Simulation summary

- RuO4 adsorbed on Al-terminated RuAl(100) precovered with 2.8 CH3CH(CH2)CH3 per nm², 1.07 nm² cell: rev-vdW-DF2 (remark: the surface itself rearranges; the layer rearranges into a higher form than its reference, and a lower one may exist) smallest bond length between Ru of the adsorbate and Al of the surface 2.31 Å, d_min(Ru_ads-Ru_surf) 2.93 Å, smallest bond length between O of the adsorbate and Al of the surface 1.83 Å, largest Ru-O bond length inside the adsorbate 2.10 Å
- otherwise clean silicon (001)-(2×1) surface, reaction Si2H5* → SiH2* + SiH3* (decomposition of an adsorbed fragment; the group's SiH3 moves to a surface Si atom that is three or more bonds from its site, and its Si atom bonds to a surface Si atom that is bonded to its site) at neighbouring atoms of two dimers in one row (Si-Si2H5 and Si-H), A = 2.36 nm² per surface cell: r²SCAN+rVV10 (remark: a bare dimer is flat rather than buckled in some state) minimum length of the two newly formed Si-Si bonds in the product state 2.32 Å, d_Si–Si in the final state (FS), longer of two bonds formed 2.35 Å
- SiF3CH3(ads) → CH3(ads) + SiF3(ads) on Si-terminated t-MoSi2(112): RPBE//rev-vdW-DF2 ETS relative to the gas-phase reactant 1.92 eV
- a-SiO2 with an OH site density of 4.1 sites/nm², reaction O-H* + MoOF4 → O-MoOF3* + HF at a full inhibitor layer of bis(dimethylamino)dimethylsilane (bound by SiMe2(NMe2)2 + H* → SiC4H12N* + C2H7N; 2.1 per nm²), A = 1.45 nm² per cell: rev-vdW-DF2//r²SCAN+rVV10 (remark: not checked against measurements; one patch of a glass that a learned potential made; the slab has a lower form) transition-state energy relative to the separated reactants 0.34 eV, barrier height measured from the adsorbed state 1.25 eV, change in transition-state energy due to the inhibitor (inhibited − uninhibited, most favorable site on each) 0.78 eV, ΔE, separated reactants → adsorbed products 0.18 eV, reaction energy including product desorption, relative to the separated reactants 0.28 eV
- adsorbed WBr5 on Si-terminated tetragonal WSi2(112): r²SCAN+rVV10//rev-vdW-DF2 (remark: the same calculation in rev-vdW-DF2 missed its lab check) adsorbate binding energy (negative = attractive) -3.75 eV, formation energy referenced to solid W and gas-phase HBr and H2 -4.75 eV
- otherwise H-covered Ge(001)-2×1 at ε∥ = −3.0%, reaction Cl* + H* → HCl(g) (recombinative desorption) at the two atoms of one dimer (Ge-Cl and Ge-H), A = 2.41 nm² per surface cell: transition-state theory on r²SCAN+rVV10 (remark: this method missed its lab check on barriers; the products lie above the transition state) log10 k (k in s⁻¹) at 300 °C -2.2, log10 k (k in s⁻¹) at 400 °C 0.1, log10 k (k in s⁻¹) at 500 °C 1.8
- amorphous Si2N2O with surface concentrations [NH2] = 1.7 nm⁻², [OH] = 3.4 nm⁻² and [NH] = 3.4 nm⁻², etch step (*NH)2(*O)SiF + HF(g) + H2O(g) → (*NH)2SiF2 + *OH + H2O(g) (HF breaking the Si-O back bond, with H2O as the proton's relay), cleaving the 1.64 Å bond of the Si initially bound to F, O, N and N at 1.59, 1.64, 1.69 and 1.71 Å, respectively, 1.18 nm² slab cell: RPBE//r²SCAN+rVV10 (remark: not checked against measurements; one patch of a glass that a learned potential made; one site of one small amorphous model; the surface is metastable, as it has a lower form) E_coads (both molecules before reaction, negative when bound) -0.41 eV
- *CF2O → *CFO + *F over Ru(0001): harmonic transition-state theory on rev-vdW-DF2 (remark: this method missed its lab check on barriers) log10 of the rate constant of the forward reaction in s⁻¹ at 200 °C 11.8, log10 of the rate constant of the forward reaction in s⁻¹ at 300 °C 11.9, log10 of the rate constant of the forward reaction in s⁻¹ at 400 °C 12.0, log10(k_rev/s⁻¹) at 300 °C, per site at unit coverages 3.0, log10 of the reactive sticking coefficient at 300 °C 0.0
- hexagonal AlCTi2 [P6_3/mmc, No. 194], vacancy-assisted silicon migration, substituting for Al, as a complex with a vacant Al site: PBEsol on r²SCAN geometries (remark: not checked against measurements) vacancy–solute binding energy, positive for attraction 0.09 eV
- hydrogenated amorphous silicon nitride (a-SiN:H, 20 at.% H, Si44N62H26 supercell), reaction Si-H + NH3 → Si-NH2 + H2 of one molecule with one Si-H bond, one 1.48 Å bond taken as typical, bond lengths at the attacked Si: 1.48 Å to H and 1.73, 1.74, 1.81 Å to N, outgoing H attached to 1 Si: r²SCAN+rVV10 (remark: barely checked against measurements; the glass is a bond-switching model; probably about 0.2 eV too low, to judge by coupled cluster on molecules; includes a lasting rearrangement of the glass) relative TS energy ΔETS (w.r.t. the gas-phase reactant and guest-free glass) 1.78 eV
- amorphous In-Zn-O with In:Zn = 5:1, O atom (bonded to 4 In; 2.88 Å from the defect) at an O vacancy holding one H (charge +1; as H on metal; the missing O was bonded to 4 In; nearest metals In at 2.0 Å, In at 2.2 Å, In at 2.8 Å, In at 3.0 Å and In at 3.6 Å): LAK on r²SCAN geometries (remark: such values missed their lab check; a learned potential made the glass) C_Q(¹⁷O) -1.85 MHz
- 2H-AlN, vacancy–silicon complex (V_N–Si_Al), lowest-energy structure taken separately for each charge: DD-r²SCAN (remark: not checked against measurements) minimum eigenvalue of the elastic dipole tensor P(q = -1), electron chemical potential at the VBM (positive for a defect that expands the host) -7.7 eV, median eigenvalue of Pij for q = -1 and EF = Ev (positive = lattice expansion) 0.4 eV, elastic dipole tensor, max. principal value (q = -1, EF at VBM, > 0 for expansion) 3.1 eV
- gas-phase dissociative ionization e⁻ + MoCl(NCMe)2 → MoCl(NCMe) + MeCN⁺ + 2 e⁻, NCMe: acetonitrile: r²SCAN-D4//ωB97X-D3(BJ) (remark: not checked against measurements; a ground state's spin is unsure) thermochemical threshold at 0 K 12.01 eV
- gas-phase dissociative electron attachment e⁻ + InCpMe2 → InCpMe⁻ (rearranged) + CH3: PBE0-D3(BJ)//ωB97X-D3(BJ) (remark: not checked against measurements) thermochemical threshold at 0 K 0.71 eV
- a free-standing (100) film of 8 cation layers cut from rock salt (Fm-3m) MgO, 2×2 cell, with 1 × (3 O replaced by 2 N) on each face per 35 Å² cell: r²SCAN+rVV10 (remark: not checked against measurements; the k-mesh can miss a band edge) electron affinity from the bulk CBM, averaged over both surfaces 0.86 eV
- phosphorus substituted for silicon at the (011) twin boundary in C54-structured TiSi2, one impurity atom per 1.13 nm², a being the shortest cell edge and c the longest: DFT (r2SCAN) (remark: not checked against measurements) lowest segregation energy, referenced to a substitutional site in bulk TiSi2 (negative values favour segregation) 0.03 eV
- SiCl3CH2CHCH2 adsorbed on Si-terminated MnP-type RhSi(011) (axes b < a < c): r²SCAN+rVV10//rev-vdW-DF2 (remark: the same calculation in rev-vdW-DF2 missed its lab check) adsorbate binding energy (negative = attractive) -1.25 eV, formation energy relative to CH4(g), SiH4(g), HCl(g) and H2(g) -0.59 eV
- gaseous N,N-dimethylpropylamine (NMe2Pr), C atom (bonded to 3 H and N; one of 2 alike), gas phase, single molecule: r²SCAN+rVV10 C-H bond length (min) 1.09 Å, maximum C–H bond length 1.11 Å, C–N bond length 1.45 Å
- (La, Ga) co-substituted perovskite CaTiO3 (4 La on Ca sites and 4 Ga on Ti sites per 8 formula units), one quasirandom arrangement, vanishing stress tensor, sp. gr. P1, pseudocubic directions labeled so that a ≤ b ≤ c: DFT (LDA) (remark: the same calculation in r2SCAN+rVV10 missed its lab check; the perovskite cell's tilts and polarity may come from its cation order) frequency of the a-polarised soft phonon 211 cm⁻¹, soft-mode frequency along the b axis 99 cm⁻¹, soft TO mode frequency for E ∥ c 230 cm⁻¹, soft-mode share of the a-axis lattice permittivity 0.11, b-axis soft-mode contribution normalized to the b-axis ionic dielectric constant 0.37, soft-mode share of the c-axis lattice permittivity 0.29
- single gas-phase pair of neutral H and Os atoms, vs. Ecm, classical scattering on the repulsive part of V(r), lowest state found: scalar-relativistic r²SCAN (remark: not checked against measurements) transport cross-section σtr at E = 100 eV 1.18 Å², transport cross-section σtr at E = 300 eV 0.589 Å², transport cross-section σtr at E = 1000 eV 0.229 Å², transport cross-section σtr at E = 3000 eV 0.0848 Å²
- gas-phase reaction CoMe(CO)4 → Co(CO)4 + Me: CCSD(T)//PBE0-D3(BJ) (remark: a large T1 diagnostic) DH_298 (bond dissociation enthalpy) 186.7 kJ mol⁻¹
- a-Si3N4 with an areal density of 4.3 per nm² for NH2 and 4.3 per nm² for NH, reaction [C2H3O2]* + HfCp2Me2 → Me* + [C2H3O2]Hf(C5H5)2Me (HfCp2Me2 = bis(cyclopentadienyl)dimethylhafnium) at a full inhibitor layer of acetic acid (bound by AcOH + NH2* → C2H3O2* + NH3; 4.3 per nm²), A = 1.16 nm² per cell: optB88-vdW//r²SCAN+rVV10 (remark: not checked against measurements; from a constrained structure, not a true saddle; its edge-sharing tetrahedra may be unusually reactive; one patch of a glass that a learned potential made; other bonds change too; the slab has a lower form; the true top may be higher) transition-state energy relative to the separated reactants 1.43 eV, barrier height measured from the adsorbed state 2.50 eV
- gaseous GaF3⁺, doublet, cation of: gallium trifluoride: ωB97X-D3(BJ) net atomic charge of gallium in the Hirshfeld scheme 1.13 e, Hirshfeld q_min(F) -0.15 e, maximum Hirshfeld atomic charge q_max(F) 0.01 e, integrated spin density on the Ga atom (Hirshfeld partitioning) -0.01, minimum F atomic spin population (Hirshfeld) 0.00, highest Hirshfeld spin population among the fluorine atoms 0.50
- gas-phase reaction Ti(C5Me5)Et3 → Ti(C5Me5)Et2 + Et: a collision-limit estimate on PBE0-D3(BJ) (remark: not checked against measurements) log10 of an upper bound on the high-pressure rate constant in s⁻¹ at 200 °C -2.0, log10 of an upper bound on the high-pressure rate constant in s⁻¹ at 300 °C 1.7, log10 of an upper bound on the high-pressure rate constant in s⁻¹ at 400 °C 4.3